Task: estimate the r²SCAN result for Li4Ga3H12(BH4) (P2).
Answer: magnetic moment 0.00 μB/atom

Task: estimate the r²SCAN result for TcVAcSrO6 (P2_1/m, no. 11).
Answer: magnetic moment 0.10 μB/atom

Q: What does r²SCAN give for TaTi6Zr2 (P3m1, no. 156)?
A: The magnetic moment is 0.08 μB/atom.

Q: What does r²SCANh give for sodium antimonite (NaSbO2) (C2/c, no. 15)?
A: The magnetic moment is 0.00 μB/atom.

Q: What does r²SCAN+rVV10 give for vanadium(III) oxyfluoride (VOF) (Cm, no. 8)?
A: The magnetic moment is 0.67 μB/atom.

Task: estimate the GGA-PBE result for Cs4IBr3 (Pm-3m).
Answer: magnetic moment 0.00 μB/atom

Task: estimate the LAK result for Mg2BaP2 (I4/mmm, no. 139).
Answer: magnetic moment 0.00 μB/atom

Q: What does r²SCAN give for strontium zinc oxide (SrZnO2) (I-42d, no. 122)?
A: The magnetic moment is 0.00 μB/atom.

Task: estimate the r²SCAN result for Lu3PbB (Pm-3m).
Answer: magnetic moment 0.00 μB/atom

Task: estimate the r²SCAN+U result for Co2Mg4GeO8 (P3m1, no. 156) (remark: the magnetic order is undecided).
Answer: magnetic moment 0.00 μB/atom

Task: estimate the r²SCAN result for Ru2GdCP (Cmcm, no. 63).
Answer: magnetic moment 0.00 μB/atom

Q: What does r²SCAN+rVV10 give for InHg2AgTe4 (I-42m, no. 121)?
A: The magnetic moment is 0.00 μB/atom.

Q: What does GGA-PBE give for β-lithium aluminium hydride?
A: The magnetic moment is 0.00 μB/atom.

Task: estimate the GGA-PBE result for cobalt monoboride (CoB) (P2_13, no. 198).
Answer: magnetic moment 0.00 μB/atom

Task: estimate the r²SCAN result for CuB2AsS2 (I-4m2, no. 119).
Answer: magnetic moment 0.00 μB/atom

Q: What does r²SCAN give for FeNiSe4 (P2_1/c, no. 14)?
A: The magnetic moment is 0.00 μB/atom.

Task: estimate the r²SCAN result for LuRhIn (Pnma).
Answer: magnetic moment 0.00 μB/atom

Task: estimate the r²SCAN result for NiNb3S6 (P6322).
Answer: magnetic moment 0.00 μB/atom

Q: What does r²SCAN+U give for MoCuTl2F6 (Fm-3m, no. 225) (remark: the magnetic order is undecided)?
A: The magnetic moment is 0.00 μB/atom.

Q: What does r²SCAN+U give for aluminum molybdate (Al2Mo3O12) (R-3c, no. 167)?
A: The magnetic moment is 0.00 μB/atom.

Task: estimate the GGA-PBE result for Cs3K2NaSb2 (P3m1).
Answer: magnetic moment 0.00 μB/atom

Task: estimate the r²SCAN result for Zr2Ir (Pnma).
Answer: magnetic moment 0.00 μB/atom

Q: What does r²SCAN give for BaSrAuBi (F-43m)?
A: The magnetic moment is 0.00 μB/atom.

Task: estimate the HSE result for Mn5Se2S3 (R3m, no. 160).
Answer: magnetic moment 0.00 μB/atom

Task: estimate the r²SCAN result for cubic perovskite NbSrO3.
Answer: magnetic moment 0.00 μB/atom

Q: What does r²SCAN+U give for FeNa2O3 (C2/c, no. 15)?
A: The magnetic moment is 0.00 μB/atom.

Task: estimate the r²SCAN result for Li4BeN2 (Cm).
Answer: magnetic moment 0.00 μB/atom

Task: estimate the r²SCAN+rVV10 result for BeGeF4 (P21).
Answer: magnetic moment 0.00 μB/atom

Task: estimate the r²SCAN+rVV10 result for YNaCl4 (Imma, no. 74).
Answer: magnetic moment 0.00 μB/atom

Q: What does r²SCAN give for ScZnNaF6 (R3, no. 146)?
A: The magnetic moment is 0.00 μB/atom.

Task: estimate the GGA-PBE result for Sc4Ba3O9 (R-3, no. 148).
Answer: magnetic moment 0.00 μB/atom

Task: estimate the r²SCAN+rVV10 result for EuPO3 (P312).
Answer: magnetic moment 1.40 μB/atom